Calculated properties

1. ordered MnFe₂Sn₀.₅Si₀.₅ (P4/mmm, tetragonal), 1/1 superlattice: PET-OMat-S (machine-learned potential) enthalpy of formation -0.1 eV per atom